MgMnTi₂O₆ (R3) by r²SCAN+U -> K0 177 GPa
Rb₃K₃BaHfNb₆O₂₁ (P1) by r²SCAN -> shear modulus μ 49 GPa, Young modulus 130 GPa
LiAg2SbSeS3 (Pmn21) by r²SCAN -> mass density 4.44 g/cc, ΔE vs. competing phases 27 meV atom⁻¹, cohesive energy Ec 3.09 eV per atom
Al₂PN (I-42d), temperature: 300, grain: 20 by r²SCAN -> c-axis phonon thermal conductivity κph at T = 300 K (Boltzmann transport equation, r²SCAN meta-GGA) 66.84 W/m·K